DFT results

Formula & Space group & System & Functional & IE (semilocal DFT) [eV] & Semilocal electron affinity χ = E_vac − E_C [eV] \\
\hline
Rb4Bi2Si2O7(CO3)2 & C2 & (001)-oriented surface, against: Si & r²SCAN+rVV10 & 4.42 & 0.28 \\
Zn3GaS4Br & I-4 & (001)-oriented surface & r²SCAN+rVV10 & 7.36 & 5.56 \\
lutetium pyrosilicate & Fd-3m & (110)-oriented surface, against: GaAs & r²SCAN & 6.28 & 0.58 \\
La3YO3(O2)3 & P-1 & (20-1) surface & r²SCAN & 5.70 & 2.01 \\
CaY4Si3O13 & P-3 & (0001)-oriented surface & r²SCAN+rVV10 & 5.88 & 0.39 \\